First-principles data

Crystal & Case & Functional & Remark & Stable defect charge at E_F − E_V = 0, with E_V that of Ge [e] & Stable charge state at the Ge CBM [e] \\
\hline
interstitial H atom near the interface of a GeO2 layer on Ge(110) & 7.7 Å into the Ge from interface 1, bonded to 2 Ge at charge +1, bonded to 1 Ge at charge -1 & HISS & one site in one model; shallow levels aren't counted; its depth differs with its charge & 1 & -1 \\